Computed values

When a gain peak (mostly the less bonded N-H stretch of hydrogen-bonded NH2 bonded to Hf and Si) in the infrared difference spectrum (after less before, reacting groups only, field normal to the surface, 20 cm-1 line width) of the step N-HfCl3* + NH3 → N-HfCl2(NH2)* + HCl (earlier: HfCl4 binds at N-H and loses Cl as HCl) on β-Si₃N₄(0001) covered with NH₂ (6.0 nm⁻²) and NH (6.0 nm⁻²) (in-plane cell area of 1.5 nm²) is calculated with r²SCAN+rVV10 (remark: not checked against measurements; the product may have lower forms), the IR intensity gain per cell, expressed as a single line of equal peak height is 10 km/mol.